Q: What does DFT-r2SCAN give for the orthorhombic MnFe₄(113) surface (Fmmm, #69)?
A: The WF is 4.31 eV.